LDA (VWN) predicts that cubic perovskite YAlO3 has a hole effective mass mh* harmonically averaged over directions of 0.795 m0. PBEsol gives GeSi9 [I-4m2] (uniaxial strain ε = -0.8% along [100]) a hole effective mass mh* harmonically averaged over directions of 0.207 m0, an E_strain of 0.654 meV atom⁻¹ and an applied uniaxial stress (σ > 0 for tension) of -1.272 GPa. PBEsol predicts that GaAlO3 [R3c] has a hole effective mass mh* harmonically averaged over directions of 1.490 m0. LDA gives CuAu-I GaAlAs2 (uniaxial strain ε = -1.5% along [100]) a hole effective mass mh* harmonically averaged over directions of 0.157 m0, an E_strain of 1.824 meV atom⁻¹ and an applied uniaxial stress (σ > 0 for tension) of -1.776 GPa.